Ru(acac)2(CO)2(ads) → Ru(CH3C(O)CHC(CH2)O)(acac)(CO)2(ads) + H(ads) on Si-precovered Ru(10-15) (5.9 Si/nm²), 1.69 nm² cell, acac: acetylacetonate | r2SCAN+rVV10//rev-vdW-DF2 (remark: the same calculation in rev-vdW-DF2 missed its lab check on clean surfaces' barriers) | activation energy from the adsorbed reactant 0.41 eV | transition-state level on the energy profile, with the gas-phase reactant as zero -1.99 eV
the reaction Al(CH3CH(CH2)CH3)* → Al* + CH3CH(CH2)CH3* on Al-terminated Ni2Al3(10-11) | RPBE//rev-vdW-DF2 | activation energy from the adsorbed reactant 1.02 eV
the reaction (CH3)3CNH2* → CH3C(CH2)(CH3)NH2* + H* on Mo(110) precovered with 2.9 (CH3)3CN per nm², 1.75 nm² cell | r2SCAN+rVV10//rev-vdW-DF2 (remark: the same calculation in rev-vdW-DF2 missed its lab check on clean surfaces' barriers) | activation energy from the adsorbed reactant 0.78 eV | transition-state level on the energy profile, with the gas-phase reactant as zero 0.23 eV
the reaction SiH3N(CH3)2* → SiH2N(CH3)2* + H* on Si-terminated tetragonal WSi2(112) precovered with 14.5 Si per nm², 1.24 nm² cell | r2SCAN+rVV10//rev-vdW-DF2 (remark: the same calculation in rev-vdW-DF2 missed its lab check on clean surfaces' barriers; the search may have missed a lower arrangement of the layer) | activation energy from the adsorbed reactant 0.81 eV | transition-state level on the energy profile, with the gas-phase reactant as zero -0.47 eV
dissociation of adsorbed RuF5 into adsorbed RuF4 and F on the Ru-covered, Al-terminated RuAl(100) surface (22.3 Ru nm⁻²), slab cell with a surface area of 1.07 nm² | rev-vdW-DF2 (remark: this method missed its lab check on clean surfaces' barriers; the layer rearranges into a lower form than its reference; an adsorbed state may be short-lived; it may split as it lands; the layer has a lower arrangement that the search missed; counts from the reactant's rearranged layer; the layer is metastable; further bonds break past the saddle) | activation energy from the adsorbed reactant 0.86 eV
cleavage of N2H4* to 2 NH2* on Ir(111) at 1.9 EtCp nm⁻² precoverage, in-plane cell area 1.61 nm² | RPBE//rev-vdW-DF2 | activation energy from the adsorbed reactant 0.50 eV | reverse Ea relative to isolated adsorbed products 0.78 eV
reaction NiCp(NO)* → Ni(cyclo[CCHCHCHCH])(NO)* + H* on Si-terminated NiSi2(111) precovered with 5.2 I per nm², in-plane cell area 1.15 nm² | RPBE//rev-vdW-DF2 (remark: an adsorbed state may be short-lived; the reactant is unbound in this method, so this means little) | activation energy from the adsorbed reactant 1.21 eV
the reaction Hf(N(CH3)2)4(NH3)* → Hf(N(CH3)2)3(NH3)* + N(CH3)2* on Hf/N-terminated HfN(100) | RPBE//rev-vdW-DF2 | activation energy from the adsorbed reactant 0.75 eV
surface reaction SiI3OCH3_ad → SiI2OCH3_ad + I_ad on Si-terminated NbSi2(10-12) in the presence of 11.7 coadsorbed O per nm², in-plane cell area 1.53 nm² | r2SCAN+rVV10//rev-vdW-DF2 (remark: the same calculation in rev-vdW-DF2 missed its lab check on clean surfaces' barriers; the surface itself rearranges; the layer has a lower arrangement that the search missed; the layer rearranges into a higher form than its reference, and a lower one may exist; may include a further rebuilding of the surface) | activation energy from the adsorbed reactant 0.82 eV
reaction H2* → 2 H* on Al-terminated θ-CuAl2(001) precovered with 21.9 H per nm², in-plane cell area 1.46 nm² | rev-vdW-DF2 (remark: this method missed its lab check on clean surfaces' barriers; a stray imaginary mode, so a lower structure may lie near; the surface itself rearranges; the layer rearranges into a higher form than its reference, and a lower one may exist) | activation energy from the adsorbed reactant 1.38 eV
the reaction SiH3CH3* → CH3* + SiH3* on Si-terminated CoSi2(111) precovered with 3.6 CO per nm², 1.12 nm² cell | optB88-vdW//rev-vdW-DF2 (remark: the same calculation in rev-vdW-DF2 missed its lab check on clean surfaces' barriers) | activation energy from the adsorbed reactant 1.77 eV | reverse Ea relative to isolated adsorbed products 2.13 eV | transition-state level on the energy profile, with the gas-phase reactant as zero 1.31 eV | change in transition-state energy from the clean surface, with both energies relative to the gas -0.15 eV
the reaction CH2CH* → C2H2* + H* on Rh(100) | optB88-vdW//rev-vdW-DF2 (remark: the same calculation in rev-vdW-DF2 missed its lab check) | activation energy from the adsorbed reactant 0.12 eV
the reaction NH3* → NH2* + H* on Si/Ti-terminated C54-TiSi2(131) (axes a < b < c) | RPBE//rev-vdW-DF2 | activation energy from the adsorbed reactant 1.12 eV | transition-state level on the energy profile, with the gas-phase reactant as zero 0.09 eV
reaction Si(CH3)2(OCH(CH2N(CH3)2)(CH3))* → Si(CH3)(OCH(CH2N(CH3)2)(CH3))* + CH3* on Ni(111) | r2SCAN+rVV10//rev-vdW-DF2 (remark: the same calculation in rev-vdW-DF2 missed its lab check) | activation energy from the adsorbed reactant 0.53 eV
the reaction CH2NCH2* → CH2NCH* + H* on Pt(111) | rev-vdW-DF2 (remark: this method missed its lab check) | activation energy from the adsorbed reactant 0.78 eV
CHCHCCHCHCHC* → CHCCHCHCHC* + CH* on the Ni/Si-terminated NiSi(010) surface (b < a < c) | r2SCAN+rVV10//rev-vdW-DF2 (remark: the same calculation in rev-vdW-DF2 missed its lab check; the surface itself rearranges; the barrier may be too low, as DFT didn't follow the whole path) | activation energy from the adsorbed reactant 1.44 eV